Simulation summary

GeSiO4(100) [Cmmm, orthorhombic], d_slab = 12.3 Å / WC / ionization potential 8.0 eV